Calculated properties

According to HSE06 ΔSCF on r²SCAN+rVV10 geometries, a Mn atom (in C3MnO3; bonded to 3 C, and to 2 O of the surface) of the adsorbed product of the step O-H* + Mn(MeCp)(CO)3 → O-Mn(CO)3* + MeCpH on (101) face of alpha-cristobalite SiO₂ carrying 4.9 hydroxyls per square nanometre as single silanols (areal coverage of 0.61 per square nanometer) (remark: not checked against measurements; the product may have lower forms; less sure for a transition metal in a compound) has a core-level Mn 2p3/2 binding-energy shift (relative to Mn bonded to 8 C in gaseous Mn(MeCp)(CO)3) of 0.80 eV.